Within harmonic transition-state theory on RPBE//rev-vdW-DF2, the reaction IrCp(CO)2* → Ir(CO)2* + (Cp)* on Ir(211) precovered with 7.7 CO per nm² (surface cell area 1.82 nm²) (remark: the saddle has no imaginary mode on a rigid slab; may be too fast, as any rise to the separated fragments isn't counted) is found to have a log10 of the reaction probability per collision from the gas (300 °C, if the layer doesn't block it) of -14.0.

the reaction Ni(CO)4* → Ni(CO)3* + CO* on the Al/Ni termination of NiAl(110) precovered by CH3CH(CH2)CH3 at 2.1 per nm² (surface cell area 0.94 nm²) was studied in harmonic transition-state theory on RPBE//rev-vdW-DF2 (remark: no saddle, as the path falls straight to the products; may be too fast, as any rise to the separated fragments isn't counted), where its log10 of the reaction probability per collision from the gas (300 °C, if the layer doesn't block it) equals -10.8.

the reaction Ti(CH3CH(CH3)O)4* → Ti(CH3CH(CH3)O)3(CH3C(CH3)O)* + H* on Si-terminated C54-TiSi2(111) precovered with 7.7 Cl per nm² (1.82 nm² cell) was studied in harmonic transition-state theory on RPBE//rev-vdW-DF2 (remark: the surface itself rearranges; the layer rearranges into a higher form than its reference, and a lower one may exist; may include a further rebuilding of the surface; any barrier to entering the layer is left out; may be too fast, as any rise to the separated fragments isn't counted), where its log10 of the reaction probability per collision from the gas (300 °C, if the layer doesn't block it) equals -37.1.

Si2H6* dissociation into SiH3SiH2* and H* on Si-terminated NbSi2(10-12) with 9.1 preadsorbed Cl atoms per nm² (surface cell area 1.53 nm²) was studied in harmonic transition-state theory on r2SCAN+rVV10//rev-vdW-DF2 (remark: the same calculation in rev-vdW-DF2 missed its lab check on clean surfaces' barriers; the layer has a lower arrangement that the search missed; the surface itself rearranges; counts from the reactant's rearranged layer; the top may be too high, as its layer is in a higher form than the reactant's; the search may have missed a lower arrangement of the layer; may include a further rebuilding of the surface; the barrier may be far too high, as the top wasn't joined to the reactant; getting through the layer probably has a higher barrier; no saddle, as the path falls straight to the products), where its log10 of the reaction probability per collision from the gas (300 °C, if the layer doesn't block it) equals -11.2.

Within harmonic transition-state theory on r2SCAN+rVV10//rev-vdW-DF2, H abstraction from the dmbd ligand, Ru(dmbd)(CO)3* → Ru(CH3C(CH2)C(CH2)CH2)(CO)3* + H*, on CO-covered Ru(10-15) (5.9 nm⁻²) (1.69 nm² cell, dmbd: 2,3-dimethylbutadiene) (remark: the same calculation in rev-vdW-DF2 missed its lab check on clean surfaces' barriers; any barrier to entering the layer is left out; may be too fast, as any rise to the separated fragments isn't counted) is found to have a log10 of the reaction probability per collision from the gas (300 °C, if the layer doesn't block it) of 0.0.

the elementary step WO2* → WO* + O* on Si-terminated WSi2(112) (tetragonal phase) at an initial O* coverage of 12.1 nm⁻² (surface cell area 1.24 nm²) was studied in harmonic transition-state theory on optB88-vdW//rev-vdW-DF2 (remark: the same calculation in rev-vdW-DF2 missed its lab check on clean surfaces' barriers; the surface itself rearranges; the layer rearranges into a higher form than its reference, and a lower one may exist; may include a further rebuilding of the surface; any barrier to entering the layer is left out; no saddle, and the path may rise further), where its log10 of the reaction probability per collision from the gas (300 °C, if the layer doesn't block it) equals 0.0.

Within harmonic transition-state theory on rev-vdW-DF2, the reaction O2* → 2 O* on Rh(211) precovered with 1.7 hfac per nm² (1.78 nm² cell, hfac: hexafluoroacetylacetonate) (remark: this method missed its lab check on clean surfaces' barriers; the layer has a lower arrangement that the search missed; the search may have missed a lower arrangement of the layer; any barrier to entering the layer is left out) is found to have a log10 of the reaction probability per collision from the gas (300 °C, if the layer doesn't block it) of 0.0.

the loss of one H atom from adsorbed H2O to the Mo(321) surface, leaving OH* and H*, at a chlorine precoverage of 7.2 atoms per nm² (surface cell area 1.11 nm²) was studied in harmonic transition-state theory on r2SCAN+rVV10//rev-vdW-DF2 (remark: the same calculation in rev-vdW-DF2 missed its lab check on clean surfaces' barriers; any barrier to entering the layer is left out), where its log10 of the reaction probability per collision from the gas (300 °C, if the layer doesn't block it) equals 0.0.

Within harmonic transition-state theory on optB88-vdW//rev-vdW-DF2, the reaction Sc(Me-amd)3* → Sc(CH3NC(CH3)NCH2)(Me-amd)2* + H* on Al/Sc-terminated Al3Sc(111) precovered with 2.0 Me-amd per nm² (2.03 nm² cell, Me-amd: N,N'-dimethylacetamidinate) (remark: the same calculation in rev-vdW-DF2 missed its lab check on clean surfaces' barriers; the layer rearranges into a higher form than its reference, and a lower one may exist; any barrier to entering the layer is left out; may be too fast, as any rise to the separated fragments isn't counted) is found to have a log10 of the reaction probability per collision from the gas (300 °C, if the layer doesn't block it) of -7.9.

SiH3N(CH3)2* → SiH2N(CH3)2* + H* on the Si-terminated tetragonal MoSi2(112) surface with 8.1 CO/nm² preadsorbed (surface cell area 1.24 nm²) was studied in harmonic transition-state theory on rev-vdW-DF2 (remark: this method missed its lab check on clean surfaces' barriers; the layer has a lower arrangement that the search missed; the surface itself rearranges; counts from the reactant's rearranged layer; the top may be too high, as its layer is in a higher form than the reactant's; may include a further rebuilding of the surface; only an estimate, as no saddle converged; may be too fast, as any rise to the separated fragments isn't counted), where its log10 of the reaction probability per collision from the gas (300 °C, if the layer doesn't block it) equals -10.1.

Within harmonic transition-state theory on RPBE//rev-vdW-DF2, the reaction Ni(iPr-amd)2* → Ni(iPr-amd)* + iPr-amd* on Ni/Si-terminated NiSi(111) precovered with 3.9 I per nm² (1.54 nm² cell, iPr-amd: N,N'-diisopropylacetamidinate) (remark: the surface itself rearranges; the layer rearranges into a higher form than its reference, and a lower one may exist; close to its periodic image, so may depend on the cell's size; the path may rise further; a lower path may have been missed; getting through the layer probably has a higher barrier; only an estimate, as no saddle converged; may be too fast, as any rise to the separated fragments isn't counted) is found to have a log10 of the reaction probability per collision from the gas (300 °C, if the layer doesn't block it) of -47.3.

Within harmonic transition-state theory on RPBE//rev-vdW-DF2, the reaction Al(CH3CH(CH2)CH3)3* → Al(CH3CH(CH2)CH3)2* + CH3CH(CH2)CH3* on Al-terminated θ-CuAl2(001) precovered with 7.1 Cl per nm² (1.83 nm² cell) (remark: the surface itself rearranges; the layer rearranges into a higher form than its reference, and a lower one may exist; any barrier to entering the layer is left out; may be too fast, as any rise to the separated fragments isn't counted) is found to have a log10 of the reaction probability per collision from the gas (300 °C, if the layer doesn't block it) of -32.1.

the Si3H8* → SiH3SiHSiH3* + H* elementary reaction on Si-terminated PtSi ((011) facet, axes b < a < c) with an F precoverage of 5.1 per nm² (surface cell area 1.58 nm²) was studied in harmonic transition-state theory on optB88-vdW//rev-vdW-DF2 (remark: the same calculation in rev-vdW-DF2 missed its lab check on clean surfaces' barriers; any barrier to entering the layer is left out), where its log10 of the reaction probability per collision from the gas (300 °C, if the layer doesn't block it) equals -3.4.

the Si2Cl6* → 2SiCl3* step on Si-terminated TaSi2(10-12) + 15.7 F/nm² (surface cell area 1.53 nm²) was studied in harmonic transition-state theory on optB88-vdW//rev-vdW-DF2 (remark: the same calculation in rev-vdW-DF2 missed its lab check on clean surfaces' barriers; the layer has a lower arrangement that the search missed; the barrier may be far too high, as the path may not begin at the reactant's lowest pose; the surface itself rearranges; counts from the reactant's rearranged layer; the top may be too high, as its layer is in a higher form than the reactant's; the search may have missed a lower arrangement of the layer; may include a further rebuilding of the surface; may be too fast, as any rise to the separated fragments isn't counted; further bonds break past the saddle), where its log10 of the reaction probability per collision from the gas (300 °C, if the layer doesn't block it) equals -34.9.

Within harmonic transition-state theory on RPBE//rev-vdW-DF2, the decomposition of SiH2Cl2* to SiH2Cl* + Cl* over Co/Si-terminated CoSi(100) in the presence of coadsorbed CH2CHCH2 (3.4 nm⁻²) (surface cell area 1.17 nm²) (remark: the saddle has no imaginary mode on a rigid slab; the layer rearranges into a higher form than its reference, and a lower one may exist) is found to have a log10 of the reaction probability per collision from the gas (300 °C, if the layer doesn't block it) of -14.4.

Si3H8* dissociation into SiH3SiHSiH3* and H* on Si-terminated Mo3Si(110) with 17.0 preadsorbed O atoms per nm² (surface cell area 1.35 nm²) was studied in harmonic transition-state theory on r2SCAN+rVV10//rev-vdW-DF2 (remark: the same calculation in rev-vdW-DF2 missed its lab check on clean surfaces' barriers; the layer has a lower arrangement that the search missed; the saddle has no imaginary mode on a rigid slab; the surface itself rearranges; counts from the reactant's rearranged layer; the top may be too high, as its layer is in a higher form than the reactant's; the search may have missed a lower arrangement of the layer; may include a further rebuilding of the surface; may be too fast, as any rise to the separated fragments isn't counted), where its log10 of the reaction probability per collision from the gas (300 °C, if the layer doesn't block it) equals -11.6.